Crystal	Space group	Theory	Result	experiment
LuBiTe3	R-3m	r2SCAN+rVV10	shear modulus of elasticity 17 GPa; elastic modulus (E) 42 GPa	-
pavonite (AgBi3S5)	-	r2SCAN+rVV10	E_form -0.40 eV atom⁻¹	formation enthalpy = -323.4 kJ/mol (298 K, EMF)
Y5Ir3	P4/ncc	r2SCAN meta-GGA	shear modulus of elasticity 30 GPa; elastic modulus (E) 81 GPa	-
Fe3GaSn2	P6/mmm	r2SCAN meta-GGA	maximum local magnetic moment 2.47 μ_B; μ_0M_s 0.00 T; abs(P(E_F)) 0.00 %; energetic preference for ferromagnetism over the lowest-lying alternative ordering -16 meV per magnetic atom	-
(100)-oriented BaC4O4 surface	I4/mcm	r2SCAN+rVV10	ionisation energy 5.34 eV	-
(001)-oriented CaYBiSe4 surface	Pnma	r2SCAN+rVV10	γ_surf 0.46 J m-2	-
BeZn7In8P8S8	P1	HSE06 hybrid DFT	calculated band gap including spin-orbit coupling 1.67 eV; theoretical density 4.31 g/cm3; formation energy ΔE_cp relative to the most competing phases 86 meV per atom	-
(211)-oriented NaInSe2 surface	I-42d	r2SCAN+rVV10	γ_surf 0.52 J m-2	-
MgTi5N6	C2/m	DFT (PBEsol)	shear modulus of elasticity 199 GPa; elastic modulus (E) 482 GPa	-
CuC3N7H2	P21/c	HSE06 hybrid DFT	calculated smallest direct band-gap energy E_g,dir 3.64 eV	-
Ca2Ga2O5	Ima2	r2SCAN+rVV10	shear modulus of elasticity 69 GPa; elastic modulus (E) 180 GPa	-
(010)-oriented Sc4Ti3O12 surface	P-1	r2SCAN meta-GGA	γ_surf 1.09 J m-2	-